compound, symmetry, theory, remark, magnetic moment [μB/atom]
Cs8Ga27As19, R3, r2SCAN+rVV10, -, 0.0
Lu3Si2, P4/mbm, DFT-r2SCAN, the magnetic order is undecided, 0.1
Ru2NbSn, I4/mmm, DFT-r2SCAN, -, 0.0
Ce3Nb2Si3, P63/mcm, DFT-r2SCAN, the magnetic order is undecided, 0.3
LiTa4Os5, C2/m, DFT-r2SCAN, -, 0.0
Na2BiCu4O8, Ibam, r2SCANh, -, 0.1
BiNb2O6, C2/c, DFT-r2SCAN, the magnetic order is undecided, 0.1
Sr3Th2Sn2As6, R-3m, r2SCAN+rVV10, -, 0.0
Ag12Cd5AlSn5MoTe12Se12, C2, r2SCAN+rVV10, -, 0.1
Cu2NiAlS4, P-42m, DFT-r2SCAN, the magnetic order is undecided, 0.0
Sc3IrO, Cmcm, DFT-r2SCAN, -, 0.0
Fe2CoNi3, P4/mmm, DFT-r2SCAN, -, 1.6
Si39C41, P-4, DFT-r2SCAN, -, 0.0
BeSb2O6, P4_2/mnm, DFT-HSE06, -, 0.0
Ba5Pb3, P63/mcm, r2SCAN+rVV10, -, 0.2
Ga2Nb3O8, Cm, DFT-r2SCAN, -, 0.1